{"formula": "Si: silicon with 4 H added, structure 7be856", "xc": "PBEsol", "energy relative to the starting structure [eV]": -0.33}
{"formula": "MoS2: monolayer MoS2 with 3 H added and 1 S removed, structure 5a208f", "xc": "PBEsol", "energy relative to the starting structure [eV]": -1.46}
{"formula": "HfO2: monoclinic HfO2 with 1 N and 1 O added, in charge state −1, structure 13cdaf", "xc": "PBEsol", "energy relative to the starting structure [eV]": -0.22}
{"formula": "Ge: germanium with 2 O added and 1 Ge removed, in charge state −2, structure d24275", "xc": "PBEsol", "energy relative to the starting structure [eV]": 0.01}
{"formula": "MgO: MgO with 4 H added and 1 Mg removed, in charge state +2, structure 194c62", "xc": "r2SCAN", "energy relative to the starting structure [eV]": -2.11}
{"formula": "InSe: monolayer InSe with 1 Au and 2 O added, and 1 Se removed, structure 43001a", "xc": "PBEsol", "energy relative to the starting structure [eV]": -3.37}
{"formula": "GaN: GaN with 1 O and 3 H added, and 1 Ga and 1 N removed, in charge state +1, structure d2aa23", "xc": "PBEsol", "energy relative to the starting structure [eV]": -2.43}
{"formula": "GaAs: GaAs with 3 As added, in charge state −1, structure a0e6c9", "xc": "r2SCAN", "energy relative to the starting structure [eV]": -0.09}
{"formula": "SiO2: α-quartz with 2 N, 1 P and 1 H added, and 1 O and 1 Si removed, in charge state +1, structure 550243", "xc": "PBEsol", "energy relative to the starting structure [eV]": -0.78}
{"formula": "In2O3: In2O3 with 3 O removed, in charge state +2, structure a1f4a3", "xc": "r2SCAN", "energy relative to the starting structure [eV]": -0.35}
{"formula": "Al2O3: α-Al2O3 with 1 C, 2 O and 2 H added, and 1 Al removed, in charge state −1, structure b7326f", "xc": "PBEsol", "energy relative to the starting structure [eV]": -1.92}
{"formula": "MoSe2: monolayer MoSe2 with 1 Mo, 1 Ti and 1 H added, structure 855ca0", "xc": "PBEsol", "energy relative to the starting structure [eV]": -0.53}